Calculated properties

HfMn2Ga5 in I4/mmm, spins alternating (110) planes by PBEsol => average volume per atom 15 Å^3/atom
tetragonal W3MoO12 in I4mm by GW (G₀W₀@HSE06) => calculated band-gap energy 1.4 eV
rhombohedral Be2Zn5S7 in R3m by HSE06 => calculated band-gap energy 3.7 eV
tetragonal Ni12InSi3 in P4/mmm by SevenNet-0 (machine-learned potential) => average volume per atom 11 Å^3/atom
monoclinic InAlTeS2 in Cm by HSE12s => electron effective mass m* 0.22 m0
Mo4Pt5Pd in P4/mmm by PET-MAD-S 1.6 (machine-learned potential) => elastic tensor component C44 123.0 GPa, Poisson's ratio (Voigt–Reuss–Hill average) 0.293, polycrystalline longitudinal sound velocity 4.938 km/s, polycrystalline transverse sound velocity 2.671 km/s, elastic Debye temperature θD 359.0 K
rhombohedral Sc3AlO6 in R3 by PBEsol => average volume per atom 11 Å^3/atom
orthorhombic CdH2 in Pbcn by LDA => direction-averaged hole mass mh (harmonic mean) 0.356 m0